compound & space group & system & functional & remark & result \\
\hline
hexagonal MgYRh & P$\bar{6}$2m & - & PET-OMAD-S (machine-learned potential) & - & lowest zone-center optical phonon frequency (negative if imaginary) 97.74 1/cm \\
tetragonal W$_4$Ag & I4/m & copper substituting for silver, 1 in 5 & DFT (LDA) & - & DOS near E$_F$ (about ±0.4 eV) 0.780 states/eV per atom \\
Nb2TaV2Al & C2/m & - & mBEEF & - & formation energy from the elements -0.09 eV/atom \\
RuIr & P-6m2 & (11-20) surface, 6.8 Å film & DFT (r2SCAN) & - & workfunction 4.62 eV \\
InGa3P3Sb & P3m1 & (11-20) surface, 8.1 Å film & hybrid DFT (HSE06) & doubtful: it includes the strain energy of another functional's geometry & E$_{surf}$ 0.49 J/m2 \\
tetragonal ZrTaSi & P4/nmm & (100) face, 9.5 Å film & DFT (LDA) & doubtful: it includes the strain energy of another functional's geometry & E$_{surf}$ 2.74 J/m2 \\
Nb3W2Mo2 & R-3m & (10-11) surface, 3.8 Å film & DFT-PBEsol & - & DOS near E$_F$ (about ±0.2 eV) 1.303 states/eV per atom \\
trigonal Sn$_2$Pt$_3$S$_3$Se$_7$ & P3m1 & neutral native platinum interstitial, 45-atom cell, from the pure elements & r2SCAN+rVV10 & doubtful: the cells may differ in a second way, such as a distortion that only some of them made, so their differences needn't come from the stated change & formation energy E$_f$ 1.08 eV \\
güggenite (MgCu$_2$O$_3$) & - & bismuth substituting for magnesium, 1 in 8 & r2SCAN+D3(BJ)-ATM & - & DOS near E$_F$ (about ±0.4 eV) 0.365 states/eV per atom \\
rhombohedral Zr$_2$InN & R$\bar{3}$m & - & DFT (r2SCAN) & - & DOS near E$_F$ (about ±0.2 eV) 0.432 states/eV per atom; mean Fermi velocity ⟨v$_F$⟩ 4.000 10⁵ m/s \\
rhombohedral Pb$_2$BiI & R$\bar{3}$m & - & hybrid DFT (HSE06) & - & computed VBM–CBM gap 0.00 eV \\
monoclinic Nb$_2$MoAl$_9$ & C2/m & neutral niobium-on-aluminum antisite (site 3 of 5), 36-atom cell, from the pure elements & DFT-PBEsol & - & formation energy E$_f$ 1.75 eV \\
CuZn3Ga & Cmcm & (100) surface, 8.6 Å film & hybrid DFT (HSE06) & doubtful & DOS near E$_F$ (about ±0.2 eV) 0.279 states/eV per atom \\
tetragonal Ir$_3$PtAl$_4$ & P4/mmm & neutral vacancy on the platinum sublattice, 32-atom cell & hybrid DFT (HSE06) & - & DOS near E$_F$ (about ±0.4 eV) 0.148 states/eV per atom \\
tetragonal TiTa & P4/nmm & (001) face, 19.3 Å film & DFT (r2SCAN) & - & average distance from each atom to its closest neighbor 2.808 Å; distance between the top and bottom atomic planes of the slab 17.61 Å; separation of the closest pair of atoms 2.773 Å \\
tetragonal Nb$_3$Mo & P4/mmm & neutral vacancy on the niobium sublattice (next to 8 Nb), 32-atom cell, Mo-rich & hybrid DFT (HSE06) & doubtful: it includes the strain energy of another functional's geometry & formation energy E$_f$ 2.62 eV \\
tetragonal Sr$_4$CaCdN$_2$Bi$_2$ & P4/mmm & - & BEEF-vdW & - & C$_{44}$ 39.33 GPa; Poisson's ratio from the Hill-averaged bulk and shear moduli 0.190; longitudinal sound velocity v$_l$ (polycrystalline) 3.954 km s⁻¹; transverse sound velocity v$_t$ of the polycrystalline aggregate 2.447 km s⁻¹; Debye temperature (elastic) 267.3 K \\
TmPd₂Si₂ & I4/mmm, no. 139 & - & DFT (r2SCAN) & doubtful: it includes the strain energy of another functional's geometry & formation energy from the elements -0.87 eV/atom \\
Fe2CoNi3 & P-3m1 & (10-10) surface, 8.5 Å film & hybrid DFT (HSE06) & doubtful: the cells may be in different spin or electronic states, so their differences needn't come from the stated change & net spin moment 1.80 Bohr magnetons per atom \\
orthorhombic tungsten diphosphide (WP$_2$) & Cmc2$_1$ & calcium substituting for tungsten, 1 in 12 & hybrid DFT (HSE06) & doubtful: it includes the strain energy of another functional's geometry & ΔE$_{sub}$ 2.12 eV \\
InSO3H & P-1 & - & DFT (r2SCAN) & doubtful & hole effective mass (harmonic mean over directions) 1.841 mₑ \\
Ba2SrO3 & Immm & - & hybrid DFT (HSE06) & - & formation energy from the elements -2.60 eV/atom \\
triclinic Cu$_3$Nb$_2$O$_8$ & P$\bar{1}$ & rhodium substituting for niobium, 1 in 4 & DFT (r2SCAN) & not the ground state; doubtful & largest atomic spin magnetic moment 0.661 μB \\
Na2PtS2 & Immm & (010) surface, 16.5 Å film & mTASK & - & E$_{vac}$ − E$_{CBM}$ 4.00 eV \\